Calculated properties

When BaTiO3 (R-3) is calculated with r2SCAN, the highest zone-center phonon frequency of the computed cell is 692.0 cm^-1.
We ran PET-OMat-S (machine-learned potential) on A15 Mo3Ge (Pm-3n) and found that its highest zone-center phonon frequency of the computed cell is 281.8 cm^-1.
When SrO2 (Pna21) (in the CaO2 lattice) is calculated with PET-OMat-S (machine-learned potential), the highest zone-center phonon frequency of the computed cell is 943.2 cm^-1.
We ran r2SCAN on AgGa2AsTe2 (I-4m2) and found that its highest zone-center phonon frequency of the computed cell is 248.4 cm^-1.
We ran r2SCAN on rhombohedral LaCoO3 and found that its highest zone-center phonon frequency of the computed cell is 680.4 cm^-1.
When Sn2Ge4Se2Te3S (Cm) is calculated with PBEsol, the highest zone-center phonon frequency of the computed cell is 217.4 cm^-1.
We ran PET-OMat-S (machine-learned potential) on MoNi5 (P4/mmm) and found that its highest zone-center phonon frequency of the computed cell is 276.9 cm^-1.
We ran HSE06 on Bi2AlGaO6 (Cm) and found that its highest zone-center phonon frequency of the computed cell is 747.1 cm^-1.
We ran r2SCAN on Mg2NiO3 (Immm) (ε_[100] = -0.5%, uniaxial) and found that its highest zone-center phonon frequency of the computed cell is 569.7 cm^-1, its maximum local spin moment is 1.636 μ_B, its elastic strain energy is 0.230 meV/atom and its uniaxial stress (tension positive) is -1.601 GPa.
When InGaPAs (Pmn21) is calculated with r2SCAN, the highest zone-center phonon frequency of the computed cell is 355.9 cm^-1.
When ZrRhP (F-43m) is calculated with PBEsol, the highest zone-center phonon frequency of the computed cell is 309.7 cm^-1.
When HgI2Br (P1) is calculated with HSE06+D3, the highest zone-center phonon frequency of the computed cell is 238.6 cm^-1.